* UMnMgO6 in P4_2nm: r2SCAN+U closest Mn–O contact distance 1.89 angstrom, closest Mg–O contact distance 2.05 angstrom, closest U–O contact distance 2.07 angstrom
* AlPdHf in P-62c: r2SCAN closest Pd–Al contact distance 2.55 angstrom, closest Hf–Pd contact distance 2.77 angstrom
* Ca6Ag5 in Immm: r2SCAN closest Ca–Ag contact distance 3.14 angstrom
* Al4CuCa2Ge2 in I4/mmm: r2SCAN closest Cu–Al contact distance 2.49 angstrom, closest Al–Ge contact distance 2.70 angstrom, closest Ca–Ge contact distance 3.06 angstrom
* Sn4CuIr2 in R-3m: r2SCAN closest Ir–Cu contact distance 2.60 angstrom, closest Ir–Sn contact distance 2.67 angstrom
* Nb3Ti5 in Pmm2: r2SCAN shortest Nb–Nb distance 2.80 angstrom, closest Ti–Nb contact distance 2.80 angstrom
* Li2PaTiSe4 in P2/m: r2SCAN closest Li–Se contact distance 2.72 angstrom, closest Ti–Se contact distance 2.72 angstrom, closest Pa–Se contact distance 2.82 angstrom
* Sr4Li3CsCl12 in Im-3: r2SCAN+rVV10 closest Li–Cl contact distance 2.51 angstrom, closest Sr–Cl contact distance 2.86 angstrom, closest Cs–Cl contact distance 3.78 angstrom
* Ga3Ir2Sc3 in P-62m: r2SCAN closest Sc–Ir contact distance 2.70 angstrom, closest Ir–Ga contact distance 2.74 angstrom
* PaCoF6 in R-3: r2SCAN+U closest Co–F contact distance 2.03 angstrom, closest Pa–F contact distance 2.21 angstrom
* BiY4Sb3 in Pm-3m: r2SCAN+rVV10 closest Y–Bi contact distance 3.11 angstrom, closest Y–Sb contact distance 3.11 angstrom
* NbAg2CsCl8 in P-1: r2SCAN+rVV10 closest Nb–Cl contact distance 2.35 angstrom, closest Ag–Cl contact distance 2.50 angstrom, closest Cs–Cl contact distance 3.52 angstrom
* PdNi6Co5 in Cmmm: r2SCAN shortest Co–Co distance 2.32 angstrom, shortest Ni–Ni distance 2.43 angstrom, closest Co–Ni contact distance 2.45 angstrom, closest Co–Pd contact distance 2.55 angstrom
* Pt3PdNi3 in R-3: r2SCAN closest Ni–Pt contact distance 2.56 angstrom, closest Ni–Pd contact distance 2.60 angstrom
* GaIn3Zn4La2 in P-4m2: r2SCAN closest Zn–In contact distance 2.60 angstrom, closest Zn–Ga contact distance 2.67 angstrom, closest La–Zn contact distance 3.40 angstrom
* PuBaF5 in P4/mmm: r2SCAN closest Pu–F contact distance 2.39 angstrom, closest Ba–F contact distance 2.82 angstrom, shortest F–F distance 2.82 angstrom